We ran PBE on hexagonal LaVSi$_3$ (lanthanum vanadium silicide) [P6$_3$/mmc] and found that its net spin moment is 0.00 μ_B/atom.
We ran PBE+U on tetragonal NaCr$_4$F$_{13}$ (sodium chromium fluoride) [I$\bar{4}$] and found that its net spin moment is 0.00 μ_B/atom.
When Fe3O4 [Fd-3m] (-1.6% biaxial strain in the (110) plane) is calculated with TPSS (remark: not the ground state), the net spin moment is 0.86 μ_B/atom. As measured, unstrained Fe3O4 (magnetite, Fd-3m) has a saturation moment per atom of 0.586 μB (0 K).
We ran PBE on tetragonal Nb$_5$Co$_4$P$_4$ (niobium cobalt phosphide) [I4/m] and found that its net spin moment is 0.00 μ_B/atom.
We ran LDA on cubic perovskite SRO and found that its net spin moment is 0.14 μ_B/atom. As measured, SrRuO3 (Pnma) has a saturation moment per atom of 0.32 μB.
We ran AM05 on SrTi2HfO6 [R32] and found that its net spin moment is 0.14 μ_B/atom.
We ran AM05 on orthorhombic Pb$_2$TiRuO$_6$ (lead titanium ruthenium oxide) [Pmm2] and found that its net spin moment is 0.06 μ_B/atom.
When TlMn4Ni3O12 [Im-3] is calculated with PBE+U, the net spin moment is 0.95 μ_B/atom.